Simulation summary

[DFT (r2SCAN)] Pb₆SrBa (space group Fm3̄m): total magnetic moment per atom = 0.0 Bohr magnetons per atom
[DFT (r2SCAN)] Sn₃Ge (space group P4̄m2): total magnetic moment per atom = 0.0 Bohr magnetons per atom
[r2SCAN+rVV10] ilmenite-type ZnTiO3 (space group R-3): total magnetic moment per atom = 0.0 Bohr magnetons per atom
[DFT (r2SCAN)] Hf5Ge3 (space group P63/mcm): total magnetic moment per atom = 0.0 Bohr magnetons per atom
[DFT-PBEsol] Sc6Fe2Pb (space group Immm): total magnetic moment per atom = 0.0 Bohr magnetons per atom
[DFT (r2SCAN)] Pr3NiTe (space group P21/m) (remark: 4f moments left out): total magnetic moment per atom = 0.0 Bohr magnetons per atom
[DFT (r2SCAN)] chalcopyrite SnMgP₂: total magnetic moment per atom = 0.0 Bohr magnetons per atom
[DFT (r2SCAN)] NbTa (space group Cmmm): total magnetic moment per atom = 0.0 Bohr magnetons per atom